DFT results

CuCa$_3$N$_2$O in P4/mmm
functional: HSE06
bulk modulus K: 96 GPa